DFT results

AgHg₂InSe₄ (space group Cm) / HSE06 / computed band gap: 0.21 eV
Hf₇Zn₆ (space group I4/mmm) / r2SCAN / computed band gap: 0.00 eV
In₂SnSe (space group P3̄m1) / HSE06 / computed band gap: 0.00 eV
Sn₂Sb₂Te₅ (space group P3̄m1) / HSE06+D3 / computed band gap: 0.18 eV
ThCu₃ (space group Pmmn) / r2SCAN / computed band gap: 0.00 eV
BaAs2 (space group Pc) / HSE06 / computed band gap: 0.82 eV
Ge₂Sb₂Se₅ (space group P3̄m1) / HSE06 / computed band gap: 0.47 eV
YbPd3B (space group Pm-3m) / r2SCAN / computed band gap: 0.00 eV